First-principles data

Task: estimate the harmonic transition-state theory on r2SCAN+rVV10//rev-vdW-DF2 result for CH2CH(ads) → C2H2(ads) + H(ads) on the Ru(0001) surface (remark: the same calculation in rev-vdW-DF2 missed its lab check on barriers).
Answer: log10 of the forward rate coefficient in s⁻¹ at 200 °C 9.5, log10 of the forward rate coefficient in s⁻¹ at 300 °C 10.1, log10 of the forward rate coefficient in s⁻¹ at 400 °C 10.6 and log10(k_rev/s⁻¹) at 300 °C, per site at unit coverages 4.0

Task: estimate the harmonic transition-state theory on RPBE//rev-vdW-DF2 result for the elementary step CF* -> C* + F* on the Mo(110) surface.
Answer: log10 of the forward rate coefficient in s⁻¹ at 200 °C 5.1, log10 of the forward rate coefficient in s⁻¹ at 300 °C 6.4, log10 of the forward rate coefficient in s⁻¹ at 400 °C 7.4 and log10(k_rev/s⁻¹) at 300 °C, per site at unit coverages -4.0